Task: estimate the PET-MAD-S 1.6 (machine-learned potential) result for Al2CF2 (No. 164) (remark: doubtful: the cell is unstable against strain in DFT).
Answer: isotropic shear modulus μ (Hill approximation) 29.60 GPa, Hill-averaged Young's modulus 77.71 GPa, elastic tensor component C11 272.1 GPa, elastic tensor component C12 146.0 GPa, elastic tensor component C13 8.50 GPa and elastic tensor component C33 41.73 GPa

Q: What does PBEsol+D3(BJ) give for BSe (No. 164)?
A: The volume per atom is 15.3 Å^3/atom.